DFT results

GeS2 (Fdd2), substitutional Sn impurity at the Ge site (site 1 of 2), site fraction 1/12
functional: r²SCAN
calculated largest spacing between adjacent energy levels near the Fermi level: 2.802 eV
calculated occupied-unoccupied gap: 2.802 eV
measured: undoped GeS2 (amorphous, glass): optical gap 3.2 eV (approximate)

TaY3O7 (Cmcm), substitutional Hf impurity at the Ta site, site fraction 1/4
functional: HSE
remark: doubtful: the k-mesh, or the interpolation on it, may be too coarse
calculated largest spacing between adjacent energy levels near the Fermi level: 4.838 eV

AlGa3In4P8 (Pm), neutral In on the Ga site (site 2 of 3), 32-atom host supercell
functional: HSE
calculated largest spacing between adjacent energy levels near the Fermi level: 1.802 eV
calculated occupied-unoccupied gap: 1.802 eV

ordered GaSe0.75S0.25 (P-6m2), neutral vacant Se site (site 1 of 3), 48-atom host supercell
functional: HSE06+D3(BJ)
calculated largest spacing between adjacent energy levels near the Fermi level: 1.028 eV
calculated occupied-unoccupied gap: 1.028 eV

LiCaGaF6 (P312)
functional: HSE
calculated largest spacing between adjacent energy levels near the Fermi level: 9.053 eV
calculated occupied-unoccupied gap: 9.053 eV

Tl9GdTe6 (I4/m), substitutional Cd impurity at the Tl site (9-fold site), site fraction 1/18
functional: HSE
calculated largest spacing between adjacent energy levels near the Fermi level: 0.313 eV
calculated occupied-unoccupied gap: 0.000 eV

Al3Ga5P6As2 (Cm), substitutional C impurity at the P site (site 4 of 6), site fraction 1/12
functional: GGA-PBEsol
calculated largest spacing between adjacent energy levels near the Fermi level: 1.187 eV
calculated occupied-unoccupied gap: 0.000 eV

GaIn4ScN6 (P3), neutral vacant In site (site 1 of 2), 36-atom host supercell
functional: r²SCAN+rVV10
calculated largest spacing between adjacent energy levels near the Fermi level: 0.367 eV
calculated occupied-unoccupied gap: 0.367 eV

SnCdPAs (P1), neutral vacant P site, 32-atom host supercell
functional: HSE
remark: doubtful: a hybrid seldom loses a moment, so this one has probably kept a false state from its start
calculated largest spacing between adjacent energy levels near the Fermi level: 0.363 eV
calculated occupied-unoccupied gap: 0.000 eV
cell spin magnetic moment: 0.000 μ_B
largest local magnetic moment (spin contribution): 0.000 μ_B

stannite CdCu2GeTe4, substitutional As impurity at the Te site, site fraction 1/16
functional: HSE
calculated largest spacing between adjacent energy levels near the Fermi level: 0.502 eV
calculated occupied-unoccupied gap: 0.000 eV

MgTiO3 (P-1)
functional: HSE
calculated largest spacing between adjacent energy levels near the Fermi level: 5.265 eV
calculated occupied-unoccupied gap: 5.265 eV
measured: MgTiO3 (R-3): band gap 3.7 eV (298 K)

AuRb4I2Cl (P2/m)
functional: HSE
calculated largest spacing between adjacent energy levels near the Fermi level: 3.895 eV
calculated occupied-unoccupied gap: 3.895 eV

Al2Ga3Sc3N8 (Cmm2), substitutional Cd impurity at the Al site (site 2 of 2), site fraction 1/4
functional: mTASK
calculated largest spacing between adjacent energy levels near the Fermi level: 2.629 eV
calculated occupied-unoccupied gap: 0.000 eV

chalcostibite CuSbS2 (Pnma)
functional: DD-RSH-CAM
calculated largest spacing between adjacent energy levels near the Fermi level: 1.740 eV
calculated occupied-unoccupied gap: 1.740 eV
measured: band gap 1.5 eV (direct, p-type)

SnAgLa3Se7 (P63), substitutional As impurity at the Se site (site 2 of 3), site fraction 1/14
functional: HSE
remark: doubtful: the run may have ended in a false, metastable or unconverged electronic or spin state
calculated largest spacing between adjacent energy levels near the Fermi level: 0.570 eV
calculated occupied-unoccupied gap: 0.000 eV
cell spin magnetic moment: 0.000 μ_B
largest local magnetic moment (spin contribution): 0.000 μ_B

GaNbO4 (P2/c), V substituting for Nb, 1 in 8
functional: HISS
calculated largest spacing between adjacent energy levels near the Fermi level: 4.926 eV
calculated occupied-unoccupied gap: 4.926 eV

ZnCd5S6 (Pm), neutral vacant Cd site (site 5 of 5), 24-atom host supercell
functional: r²SCAN+D3(BJ)
remark: doubtful: the moment doesn't fit the electron count, so bands are partly filled on this k-mesh
calculated largest spacing between adjacent energy levels near the Fermi level: 1.540 eV
calculated occupied-unoccupied gap: 0.000 eV

Ag2SrS2 (P-3m1)
functional: DD-RSH-CAM
calculated largest spacing between adjacent energy levels near the Fermi level: 2.363 eV
calculated occupied-unoccupied gap: 2.363 eV

Ga6P3As2Sb (Pmm2)
functional: DD-PBE0
calculated largest spacing between adjacent energy levels near the Fermi level: 0.948 eV
calculated occupied-unoccupied gap: 0.948 eV

AlAgS2 (P3m1), substitutional Na impurity at the Ag site, 11.1% Na substitution
functional: evGW@r²SCAN
calculated largest spacing between adjacent energy levels near the Fermi level: 3.146 eV
calculated occupied-unoccupied gap: 3.146 eV
measured: undoped AlAgS2 (chalcopyrite, I-42d): band gap 3.13 eV

CdZnO2 (Cmmm)
functional: SCAN
calculated largest spacing between adjacent energy levels near the Fermi level: 0.368 eV
calculated occupied-unoccupied gap: 0.368 eV

Mn2RuC6N6 (P-31m)
functional: evGW0@r²SCAN
calculated largest spacing between adjacent energy levels near the Fermi level: 5.510 eV
calculated occupied-unoccupied gap: 5.510 eV

Mo2ZrO8 (P-3m1)
functional: GW (G0W0@r²SCAN)
calculated largest spacing between adjacent energy levels near the Fermi level: 5.140 eV
calculated occupied-unoccupied gap: 5.140 eV

GaN, substitutional Re impurity at the Ga site, 6.25% Re substitution
functional: SCAN+rVV10
calculated largest spacing between adjacent energy levels near the Fermi level: 2.386 eV
calculated occupied-unoccupied gap: 0.000 eV
measured: undoped GaN (wurtzite, P63mc): band gap 3.39 eV (298 K)